Formula & Case & Theory & Shortest W-W distance within the cluster [Å] & Shortest distance to a surface Ru atom [Å] & Net Bader charge on the cluster [e] & Net Hirshfeld spin moment on the cluster [μB] & Adhesion energy against the free cluster frozen in this shape (positive if bound) [eV] \\
\hline
clean RuAl(110) surface with an adsorbed W_2 cluster & energetically preferred flat adsorption geometry & PBEsol & 2.76 & 2.35 & 0.00 & 0.0 & 11.76 \\